Calculated properties

Compound & System & Method & Remark & ΔE$_{tot}$ w.r.t. the polar polymorph [meV per 5-atom cell] \\
\hline
In$_2$S$_3$ analogue of monolayer α-In$_2$Se$_3$ & at +4% biaxial strain, in a form that is polar, but stacked as AbBaC, on the polar form's lattice & GGA-PBEsol & not checked against measurements & 3.48 \\
Ga$_2$Se$_3$ analogue of monolayer α-In$_2$Se$_3$ & at +1% biaxial strain, in a form with sixfold metals and the middle anion moved along a lattice vector, on the polar form's lattice & r²SCAN+rVV10 & not checked against measurements & 16.57 \\
Ga$_2$S$_3$ analogue of monolayer α-In$_2$Se$_3$ & at -2% biaxial strain, in a form with sixfold metals and the middle anion moved along a lattice vector, on the polar form's lattice & r2SCAN meta-GGA & not checked against measurements & 112.93 \\
2D In$_2$Se$_3$ (monolayer, structure type α-In$_2$Se$_3$) & at +1% biaxial strain, in a form with sixfold metals and the middle anion centred (AbCaB), on the polar form's lattice & DFT-LDA & not checked against measurements & 83.46 \\